Simulation summary

DD-PBE0 on HSE06 geometries run on BN (F-43m), O–Si complex (ON–SiB), q = +1, S = 1/2, approximate Cs symmetry (remark: this charge is never the stable one) finished: spin population summed over all B atoms = 0.55 electrons, spin population summed over all N atoms = 0.17 electrons, spin population summed over all O atoms = 0.12 electrons, spin population summed over all Si atoms = 0.16 electrons